Simulation summary

According to r2SCAN+D3(BJ), the (110) facet of MgYAuCu in F4̄3m, cubic (7.1 Å thick film) has a surface energy per unit area of 1.3 J/m².
At the SevenNet-0 (machine-learned potential) level, the (100) facet of AgCu₉ in Cmmm, orthorhombic (7.3 Å thick film) shows a surface energy per unit area of 1.4 J/m².
At the DFT (r2SCAN) level, the (100) surface of CdZnS2 in Pmn21 (3.9 Å film) shows a surface energy per unit area of 0.4 J/m².
According to DFT-LDA, the (100) facet of Ba₃Al₄ in Immm, orthorhombic (11.4 Å thick film) (remark: doubtful: it includes the strain energy of another functional's geometry) has a surface energy per unit area of 0.8 J/m².
According to SOGGA, the (100) facet of Y₃Pt in Pnma, orthorhombic (7.0 Å thick film) (remark: doubtful: it includes the strain energy of another functional's geometry) has a surface energy per unit area of 1.2 J/m².
According to DFT-LDA, the (100) facet of BaPdSiGe₂ in I4mm, tetragonal (9.0 Å thick film) (remark: doubtful: it includes the strain energy of another functional's geometry) has a surface energy per unit area of 1.0 J/m².
At the EAM (force field) level, the (101̄0) facet of MoNi₅ in P6̄2m, hexagonal (11.3 Å thick film) shows a surface energy per unit area of 1.8 J/m².
According to DFT (PBEsol), the (010) facet of BaCuCrTe₃ in P2₁/m, monoclinic (4.2 Å thick film) has a surface energy per unit area of 0.4 J/m².
According to DFT (r2SCAN), the (110) facet of Zr₈Au in I4/mmm, tetragonal (13.5 Å thick film) has a surface energy per unit area of 1.8 J/m².
According to r2SCAN+D3(BJ), the (101̄0) facet of Zr₈NO₂ in P3̄m1, trigonal (17.5 Å thick film) has a surface energy per unit area of 1.8 J/m².
According to hybrid DFT (HSE06), the (11-20) surface of IrRhZn4Si2 in P-6m2 (10.1 Å film) (remark: doubtful: it includes the strain energy of another functional's geometry) has a surface energy per unit area of 1.6 J/m².
At the hybrid DFT (HSE06) level, the (101̄0) facet of La₆RhCo in R3̄, rhombohedral (9.7 Å thick film) (remark: doubtful: it includes the strain energy of another functional's geometry) shows a surface energy per unit area of 0.7 J/m².
According to HISS, the (112̄0) facet of MgCd₃STe₃ in R3m, rhombohedral (8.9 Å thick film) (remark: doubtful: it includes the strain energy of another functional's geometry) has a surface energy per unit area of 0.3 J/m².
According to DFT (r2SCAN), the (112̄0) facet of BaNiSn₂ in R3̄m, rhombohedral (8.7 Å thick film) has a surface energy per unit area of 0.7 J/m².
According to hybrid DFT (HSE06), the (010) facet of HfTi₂N₂ in Immm, orthorhombic (6.1 Å thick film) (remark: doubtful: it includes the strain energy of another functional's geometry) has a surface energy per unit area of 1.9 J/m².
At the DFT (PBEsol) level, the (001) surface of SrPdSi in P213 (13.0 Å film) shows a surface energy per unit area of 1.2 J/m².
According to PET-MAD-S 1.6 (machine-learned potential), the (100) facet of Cs₃NaTe₄ in Immm, orthorhombic (8.6 Å thick film) has a surface energy per unit area of 0.3 J/m².
At the EAM (force field) level, the (101) facet of AgAl₄ in I4/mmm, tetragonal (5.7 Å thick film) shows a surface energy per unit area of 1.1 J/m².
At the DFT (PBEsol) level, the (010) surface of Cd3S2Se in Cc (10.9 Å film) shows a surface energy per unit area of 0.4 J/m².
At the DFT (PBEsol) level, the (001) facet of cadmium telluride in P4₂/mnm, tetragonal (11.5 Å thick film) shows a surface energy per unit area of 0.3 J/m².
At the DFT (PBEsol) level, the (112̄0) facet of Ni₂AuSn₄ in R3̄m, rhombohedral (6.3 Å thick film) shows a surface energy per unit area of 1.0 J/m².
At the DFT (r2SCAN) level, the (101̄0) facet of Hf₆VAs₂ in P6̄2m, hexagonal (19.1 Å thick film) shows a surface energy per unit area of 1.5 J/m².
At the DFT-LDA level, the (110) facet of InGaSb₂ in Pmc2₁, orthorhombic (3.9 Å thick film) (remark: doubtful: it includes the strain energy of another functional's geometry) shows a surface energy per unit area of 0.5 J/m².
According to hybrid DFT (HSE06), the (110) facet of Sr₅Ca₂ in C2/m, monoclinic (10.6 Å thick film) (remark: doubtful: it includes the strain energy of another functional's geometry) has a surface energy per unit area of 0.4 J/m².